When the hydrogen-aluminum pair (H_i–Al_Zr) in monoclinic zirconium(IV) oxide (charge +1, spin 1/2, about C1 symmetry, nucleus: Zr with 7 O at 2.02 to 2.33 Å, 2.14 Å from the atom with the most spin) is calculated with r²SCAN on HSE06 geometries (remark: a lower, rearranged state exists; the isotropic part lacks core polarization; in a test radical the isotropic part was over 25% off the all-electron value), the axial ⁹¹Zr hyperfine coupling b (A∥ = a + 2b) is -0.32 MHz.